DFT results

Within PBEsol, Mg4La2PdAu intermetallic (Amm2, #38) is found to have an average DOS within approximately ±0.4 eV of the Fermi level of 0.616 states/eV per atom.